tetragonal MnPdH2 (space group P4/mmm, tetragonal) / r2SCAN / site magnetic moment (max.) 3.49 μB / magnetization 0.00 T / unsigned degree of spin polarisation at EF 0.0 % / ferromagnetic stabilization energy relative to the lowest competing magnetic order -100 meV per magnetic atom
triclinic NaCo2F6 (space group P1, triclinic) / r²SCAN+U / site magnetic moment (max.) 3.12 μB / magnetization 0.10 T / ferromagnetic stabilization energy relative to the lowest competing magnetic order -88 meV per magnetic atom
tetragonal Mg2MnN2 (space group I4/mmm, tetragonal) / r²SCAN+rVV10 / site magnetic moment (max.) 3.52 μB / magnetization 0.00 T / ferromagnetic stabilization energy relative to the lowest competing magnetic order -148 meV per magnetic atom
monoclinic TcO(SO4)·H2O (space group C2, monoclinic) / r2SCAN / site magnetic moment (max.) 1.15 μB / magnetization 0.00 T / ferromagnetic stabilization energy relative to the lowest competing magnetic order -331 meV per magnetic atom